First-principles data

* austenitic GaMnNi2: r²SCAN Drude plasma frequency 6.73 eV, rms electron group velocity at EF 4.94 ×10⁵ m/s, ρ0 × λ 7.12 ×10⁻¹⁶ Ω m², spin polarization P of the electric current 61 %
* AlNi2Si2 (P-3m1): r²SCAN V/N 12.5 Å³ per atom
* Zn3TeO6 (P21/c): r²SCAN n(Zn 3d) per atom summed over filled states 9.9, Zn 3d-band center vs. VBM (occupied states) -4.38 eV, n(Te 5s) per atom summed over filled states 0.7, Te 5s-band center vs. VBM (occupied states) -9.81 eV, n(Te 5p) per atom summed over filled states 1.2, Te 5p-band center vs. VBM (occupied states) -5.65 eV
* Ba3Au4Zn2In2 (P-3m1): r²SCAN resistivity–mean free path product along the worst axis 40.8 ×10⁻¹⁶ Ω m²